HSE03 gives substitutional Zr on the Hf site in tetragonal Hf2Ge in I4/mcm (1/16 substitution) an average DOS within approximately ±0.4 eV of the Fermi level of 0.336 states/eV per atom.

AM05 predicts that RhNiP in P4/nmm has an average DOS within approximately ±0.4 eV of the Fermi level of 0.216 states/eV per atom.

HSE12s gives Lu substituting for V in B2 VRu in Pm-3m (1 in 16) (remark: doubtful) an average DOS within approximately ±0.4 eV of the Fermi level of 0.809 states/eV per atom.

PBEsol predicts that a neutral vacancy on the Ge sublattice (next to 2 Ge and 2 Sn) in tetragonal ordered Sn0.4Ge0.6 in I4_1 (calculated in a cell of 30 atoms) has an average DOS within approximately ±0.4 eV of the Fermi level of 0.227 states/eV per atom.

PBEsol+SOC gives HfTaZr in P3m1 an average DOS within approximately ±0.4 eV of the Fermi level of 1.339 states/eV per atom.

r2SCAN predicts that substitutional Pb on the Co site in B2 TiCo (1/16 substitution) has an average DOS within approximately ±0.4 eV of the Fermi level of 0.710 states/eV per atom, a spin polarisation in the vicinity of the Fermi level of 59.48 %, a net spin magnetic moment per cell of 15.04 μ_B and a largest local spin magnetic moment μ_spin of 1.518 μ_B.

r2SCAN+SOC predicts that monoclinic Y6SbTe3S2 in C2/m has an average DOS within approximately ±0.4 eV of the Fermi level of 0.403 states/eV per atom.

rVV10 gives a neutral vacancy on the S sublattice (site 4 of 4) in trigonal Ti3S4Se2 in P3m1 (calculated in a cell of 36 atoms) an average DOS within approximately ±0.4 eV of the Fermi level of 0.506 states/eV per atom.

HSE06 predicts that substitutional Bi on the Sb site in hexagonal ordered MnAs0.5Sb0.5 in P-6m2 (25% Bi-doped) has an average DOS within approximately ±0.4 eV of the Fermi level of 0.333 states/eV per atom, a spin polarisation in the vicinity of the Fermi level of 4.66 %, a net spin magnetic moment per cell of 29.41 μ_B and a largest local spin magnetic moment μ_spin of 3.885 μ_B.

r2SCAN+SOC predicts that cubic YbCu4Cd in F-43m (remark: doubtful: the average over energy may be far from the value at the Fermi level itself, and can even change the other way) has an average DOS within approximately ±0.4 eV of the Fermi level of 1.733 states/eV per atom.

vdW-DF predicts that substitutional Sb on the Pd site in tetragonal TiPd2 in I4/mmm (1/18 substitution) has an average DOS within approximately ±0.4 eV of the Fermi level of 0.569 states/eV per atom.

r2SCAN+SOC gives a neutral N interstitial in TaNi7 in P-6m2 (24-atom cell) an average DOS within approximately ±0.4 eV of the Fermi level of 1.090 states/eV per atom.